We ran PBE+D3(BJ) on CuAu-I-type GaAs0.5Sb0.5 (uniaxial [001] strain of +4.5%, laterally clamped) and found that its strain energy is 14.47 meV/atom and its uniaxial stress (+ tensile, − compressive) is 3.869 GPa.

When tetragonal Ag2Cd [I4/mmm] (biaxially strained by -1.5% in the (001) plane) is calculated with PET-OMAD-S (machine-learned potential), the strain energy is 0.612 meV/atom and the average in-plane stress (tensile positive) is -0.312 GPa.

When monoclinic LuNbP2I2 [Pm] (biaxially strained by +1.5% in the (100) plane) is calculated with MACE-MPA-0+D3(BJ) (machine-learned potential), the strain energy is 3.155 meV/atom and the average in-plane stress (tensile positive) is 1.193 GPa.

When rhombohedral ordered InP0.875As0.125 [R3] (uniaxial [0001] strain of -3.6%, laterally clamped) is calculated with PET-MAD-S 1.6 (machine-learned potential), the strain energy is 11.24 meV/atom and the uniaxial stress (+ tensile, − compressive) is -4.247 GPa.

We ran PET-MAD-S 1.6+D3(BJ) (machine-learned potential) on trigonal SnSSe [P3m1] (+1.2% uniaxial strain parallel to [1-100]) and found that its strain energy is 1.126 meV/atom and its uniaxial stress (+ tensile, − compressive) is 1.196 GPa.

When orthorhombic SiO2 [Pna2_1] (uniaxial [001] strain of -2.25%, laterally clamped) is calculated with Tersoff (force field), the strain energy is 2.870 meV/atom and the uniaxial stress (+ tensile, − compressive) is -2.610 GPa.

We ran PBE+D3(BJ) on monoclinic BiSbSeTe2 [Cm] (biaxially strained by +3% in the (001) plane) and found that its strain energy is 8.719 meV/atom and its average in-plane stress (tensile positive) is 1.431 GPa.

We ran r²SCAN+D3(BJ) on BPS4 [I222] (+3.6% biaxial strain in the (001) plane) (remark: doubtful) and found that its strain energy is 14.92 meV/atom.

We ran PBEsol+SOC on rhombohedral ordered Sn0.5Ge0.5Se [R-3m] (biaxially strained by +1% in the (0001) plane, cell otherwise fixed) and found that its strain energy is 1.980 meV/atom and its average in-plane stress (tensile positive) is 1.304 GPa.

We ran CHGNet 0.3.0+D3(BJ) (machine-learned potential) on Ba2TiSnO6 [Pmm2] (+2% biaxial strain in the (001) plane, other dimensions held) and found that its strain energy is 11.34 meV/atom and its average in-plane stress (tensile positive) is 6.205 GPa.

When tetragonal EuTa2O6 [P4/mmm] (biaxially strained by -2.4% in the (001) plane) is calculated with PET-OMat-S (machine-learned potential), the strain energy is 21.80 meV/atom and the average in-plane stress (tensile positive) is -10.61 GPa.

We ran CHGNet 0.3.0 (machine-learned potential) on AgCrSe2 [R3m] (-0.5% biaxial strain in the (0001) plane) and found that its strain energy is 0.103 meV/atom and its average in-plane stress (tensile positive) is -0.153 GPa.

We ran PET-MAD-S 1.6 (machine-learned potential) on TaSiC2 [P63mc] (+2.25% biaxial strain in the (0001) plane) and found that its strain energy is 14.22 meV/atom and its average in-plane stress (tensile positive) is 7.974 GPa.

We ran PET-OMat-S (machine-learned potential) on hexagonal Pt3Zn3Sn2 [P-6m2] (biaxially strained by +3% in the (0001) plane) and found that its strain energy is 2.408 meV/atom and its average in-plane stress (tensile positive) is 0.515 GPa.

When Zr4Ti3N7 [C2/m] (+1% biaxial strain in the (001) plane) is calculated with MACE-MPA-0 (machine-learned potential), the strain energy is 2.943 meV/atom and the average in-plane stress (tensile positive) is 4.203 GPa.

We ran MACE-MPA-0 (machine-learned potential) on tetragonal ordered BaZr0.5Ti0.5O3 [P4/mmm] (biaxially strained by -1.2% in the (001) plane) and found that its strain energy is 4.169 meV/atom and its average in-plane stress (tensile positive) is -4.019 GPa.

When triclinic Al5GaAs4Sb2 [P1] (biaxially strained by +1% in the (100) plane) is calculated with CHGNet 0.3.0 (machine-learned potential), the strain energy is 0.671 meV/atom and the average in-plane stress (tensile positive) is 0.481 GPa.

When tetragonal ordered Ge0.9Si0.1 [I-4m2] (shear strain of +1.5% between the [100] and [001] directions) is calculated with PBE+D3(BJ), the strain energy is 0.984 meV/atom and the shear stress τ is 0.902 GPa.

We ran CHGNet 0.3.0 (machine-learned potential) on orthorhombic ordered Si0.125Ge0.875 [Pmm2] (biaxially strained by -1% in the (100) plane) and found that its strain energy is 0.349 meV/atom and its average in-plane stress (tensile positive) is -0.182 GPa.

When LaScS3 [Pnma] (-2.25% biaxial strain in the (010) plane, other dimensions held) is calculated with PET-MAD-S 1.6 (machine-learned potential), the strain energy is 13.45 meV/atom and the average in-plane stress (tensile positive) is -4.356 GPa.

When monoclinic ordered Si0.5Sn0.5 [C2/c] (biaxially strained by +1% in the (001) plane) is calculated with MACE-MPA-0 (machine-learned potential), the strain energy is 1.222 meV/atom and the average in-plane stress (tensile positive) is 0.709 GPa.

When a two-dimensional (2D) nanosheet of ordered Hf0.5Zr0.5BiBr (both in-plane lattice constants changed by +0.5%) is calculated with PET-OMat-S (machine-learned potential), the strain energy is 0.296 meV/atom and the mean in-plane 2D stress (positive = tensile) is 0.241 N/m.

When trigonal SrBa2F6 [P-3m1] (shear strain of +2.25% between the [0001] and [11-20] directions) is calculated with MACE-MPA-0 (machine-learned potential), the strain energy is 0.800 meV/atom and the shear stress τ is 0.582 GPa.

When hexagonal Sc5PtSb3 [P6_3/mcm] (biaxially strained by +1.5% in the (0001) plane) is calculated with MACE-MPA-0 (machine-learned potential), the strain energy is 5.054 meV/atom and the average in-plane stress (tensile positive) is 2.437 GPa.